Task: estimate the r²SCAN+rVV10//rev-vdW-DF2 result for SiCl3F adsorbed on the Si-terminated (10-11) surface of hexagonal MoSi2 (remark: the same calculation in rev-vdW-DF2 missed its lab check on binding energies).
Answer: harmonic Gibbs free energy of adsorption at 10 Pa and 200 °C 0.79 eV, harmonic Gibbs free energy of adsorption at 10 Pa and 300 °C 1.03 eV and harmonic Gibbs free energy of adsorption at 10 Pa and 400 °C 1.26 eV